formula & system & theory & remark & q$_{Bader}$(attacked Hf) [e] & Bader charge of the leaving oxygen [e] \\
\hline
amorphous HfSiO4 & reaction Hf-O + H2O → Hf-OH + H-O of one molecule with one Hf-O bond, at one 1.98 Å bond picked as typical, with the attacked Hf bonded to 6 O, and the leaving O to 1 Si and 1 Hf at an angle of 134° to the bond, before the molecule comes & r2SCAN+rVV10 & a learned potential made the glass & 2.70 & -1.49 \\